Calculated properties

According to r²SCAN, a S-for-N substitution in MgGeN2 (magnesium germanium nitride) in No. 122 (1 in 20) has a substitution energy of 2.7 eV. According to r2SCAN+SOC, Ru2IrCuAl4 in P4/mmm has a density of states within about 0.4 eV of the Fermi level of 0.302 states/eV per atom. At the r²SCAN level, a Ni-for-Zn substitution in Ca-Zn-In compound CaZnIn in No. 157 (1 in 9) shows a substitution energy of 0.5 eV. According to revM11, Ga4NP2As in No. 25 has a theoretical widest gap near the Fermi level of 5.496 eV and a theoretical gap between filled and empty levels of 5.496 eV. According to r²SCAN, the (110) surface of Ba2Zn in I4/mmm (8.6 Å film) has a mean distance to the nearest neighbour of 3.425 Å, a distance between the film's outermost nuclei of 5.823 Å and a shortest distance between two atoms of 3.332 Å. According to HSE, a Cu-for-Zn substitution (site 1 of 4) in Mg3HgZn4Te8 (magnesium mercury zinc telluride) in No. 156 (1 in 12) (remark: doubtful: it includes the strain energy of another functional's geometry) has a substitution energy of 1.6 eV. At the PET-OMAD-S (machine-learned potential) level, ordered Sr4Te2.5Se0.5 in No. 12 shows a transverse speed of sound in a polycrystal of 1.894 km/s and an elastic Debye temperature of 185.0 K. At the HSE level, Zn substituting for Pt in A15 Mo3Pt in Pm-3n (1 in 8) shows a density of states within about 0.4 eV of the Fermi level of 0.740 states/eV per atom.